r2SCAN meta-GGA run on DyAuAl (Pnma), (101) surface, ending in Dy2Au over Al finished: work function = 3.23 eV
r2SCAN meta-GGA run on (100) L12 Pt3Zn surface (Pm-3m, no. 221), terminated by PtZn over 2 Pt finished: work function = 5.13 eV
r2SCAN+rVV10 run on SbTeSe3 (P21/m), (001) surface, ending in Te over Se finished: work function = 5.04 eV
r2SCAN meta-GGA run on Ti4N3 (Cmmm), (010) surface, ending in Ti2N over Ti2N2 finished: work function = 3.65 eV
r2SCAN meta-GGA run on ScRhAu2 (P4/mmm), (001) surface, ending in half a plane of Au over ScRh finished: work function = 4.49 eV
r2SCAN meta-GGA run on (0001) UFe3B2 surface (P6/mmm, no. 191), terminated by 3 Fe over UB2 finished: work function = 4.58 eV
r2SCAN meta-GGA run on Mg13Ir3 (R-3c), (11-20) surface, ending in 2 Mg over Ir, 2 Mg and Mg finished: work function = 3.49 eV
r2SCAN meta-GGA run on (010) La4NiSn8 surface (Pmm2, no. 25), terminated by La2NiSn4 over La2Sn4 finished: work function = 3.60 eV
r2SCAN meta-GGA run on (111) MgInCr4Se8 surface (F-43m, no. 216), terminated by Cr over Mg finished: work function = 3.69 eV
r2SCAN meta-GGA run on Hf2Ta2Al3 (P6/mmm), (10-10) surface, ending in Ta2Al over Hf finished: work function = 4.34 eV
r2SCAN meta-GGA run on Sc2CoAl8 (P4/mmm), (001) surface, ending in 2 Al over Co finished: work function = 4.05 eV
r2SCAN meta-GGA run on (112) VFe2B4 surface (Immm, no. 71), terminated by B over FeB finished: work function = 4.81 eV